crystal	space group	case	observed	functional	remark	result
PtSe2	-	nanosheet, two stacked monolayers, same orientation, selenium above deeper-lying selenium	-	LDA	-	binding energy of the two layers 0.325 J/m²
AlInMnNi	P4mm	m/n superlattice, m = 3, n = 3	-	PBE	-	density of states within about 0.4 eV of the Fermi level 0.585 states/eV per atom; spin polarisation near the Fermi level -14.05 %; largest spin moment on one atom 3.179 μB
fcc Ni	-	-	saturation moment per atom = 0.606 μB (extrapolated to 0 K)	PBE	-	net magnetic moment 0.64 μB/atom
ordered Cd0.5Zn0.25Hg0.25Se0.5Te0.5	Pc	m/n superlattice, m = 2, n = 2	-	RPBE+D3	doubtful: the gap is so narrow that the bands may be inverted	mean electron effective mass 0.03 m_e
cubic SrTiO3	Pm-3m	-	band gap = 3.25 eV (perovskite, indirect)	HSE06	-	computed band gap 3.33 eV
PbSb2Te4	-	nanosheet, bilayer, parallel stacking, Te over Sb	-	HSEsol	-	electron affinity 4.40 eV
ordered Hf0.5Zr0.5TiNbN3	P3m1	m/n superlattice, m = 1, n = 1	-	PET-OMAD-S (machine-learned potential)	-	bulk modulus 271 GPa
TiCrN2	P4/mmm	-	-	PET-OMat-S (machine-learned potential)	-	formation energy -1.10 eV/atom
MnFe2Co	P-6m2	-	-	MEAM (force field)	-	elastic constant C44 42.19 GPa
ordered Cs0.25K0.25Na0.5Au	Pmmm	m/n superlattice, m = 2, n = 2	-	PBE	-	formation energy -0.25 eV/atom
ZrTaW	Imma	-	-	EAM (force field)	-	bulk modulus 183 GPa
4H-ZnSe	-	-	ZnSe (zincblende, F-43m): hole mass = 0.6 m_e (300 K)	GLLB-SC	-	hole mass (harmonic mean over directions) 0.297 m_e
CuPt-ordered GaSb0.5As0.5	-	-	-	PBE	-	density of states within about 0.4 eV of the Fermi level 0.060 states/eV per atom
ordered Zn0.5Hg0.5S	Pmn2_1	-	-	GLLB-SC	-	mean electron effective mass 0.13 m_e
Bi2Se2Te	-	nanosheet, bilayer, 180° twist, Se on top of Se	-	r2SCAN+D3(BJ)	-	electron affinity 4.69 eV
6R-TaS2	-	-	-	LDA	-	computed band gap 0.00 eV